DFT results

Al2O3, knocked-on aluminum atom, corundum structure, bonded to 6 O, 190-atom cell at 0 K, kicked about 3° off [000-1], 61° from pointing at a bonded neighbour, on a line that passes 0.2 Å from the Al atom 3.8 Å ahead
functional: r²SCAN molecular dynamics
remark: this method missed its lab check in oxides
threshold displacement energy for any permanent damage: 15.0 eV

GaP (space group F-43m), recoiling Ga atom, bonded to 4 P, 144-atom cell at 0 K, kicked about 3° off [-1-1-1], 68° from pointing at a bonded neighbour, on a line that passes 2.1 Å from the P atom 4.0 Å ahead
functional: r²SCAN molecular dynamics
remark: not checked against measurements
threshold displacement energy for any permanent damage: 9.52 eV
minimum recoil energy to create a vacancy–interstitial pair of either the recoiling atom or another atom: 9.52 eV

AlF3, recoiling F atom, α-AlF3 structure, bonded to 2 Al, 176-atom cell at 0 K, kicked along [0.76 0.24 -1 0.91], 28° from pointing at a bonded neighbour, on a line that passes 0.7 Å from the F atom 5.0 Å ahead
functional: r²SCAN molecular dynamics
remark: not checked against measurements
threshold displacement energy for any permanent damage: 44.8 eV
minimum recoil energy to create a vacancy–interstitial pair of either the recoiling atom or another atom: 44.8 eV

InGaZnO4, recoiling O atom, layered, Ga/Zn-ordered structure, axes b < a < c, bonded to 1 Ga and 3 In, 182-atom cell at 0 K, kicked along [-0.93 1 -0.13], 51° from pointing at a bonded neighbour, on a line that passes 0.7 Å from the O atom 3.3 Å ahead
functional: r²SCAN molecular dynamics
remark: this method missed its lab check in oxides; may be off, as a trajectory didn't conserve energy well
threshold displacement energy for any permanent damage: 19.7 eV
minimum recoil energy to create a vacancy–interstitial pair of either the recoiling atom or another atom: 19.7 eV

MoS2, knocked-on molybdenum atom, 2H polytype, bonded to 6 S, 150-atom cell at 0 K, at r2SCAN+rVV10's lattice, kicked along [-1 0.73 0.27 -0.02], 55° from pointing at a bonded neighbour, on a line that passes 0.8 Å from the Mo atom 3.1 Å ahead
functional: r²SCAN molecular dynamics
remark: not checked against measurements
threshold displacement energy for any permanent damage: 41.0 eV
minimum recoil energy to create a vacancy–interstitial pair of either the recoiling atom or another atom: 41.0 eV

Si2N2O, recoiling N atom, sinoite structure, axes c < b < a, bonded to 3 Si, 200-atom cell at 0 K, kicked along [0.71 -0.33 1], 32° from pointing at a bonded neighbour, on a line that passes 0.9 Å from the Si atom 1.4 Å ahead
functional: r²SCAN molecular dynamics
remark: this method missed its lab check in oxides
threshold displacement energy for any permanent damage: 28.4 eV
minimum recoil energy to create a vacancy–interstitial pair of either the recoiling atom or another atom: 28.4 eV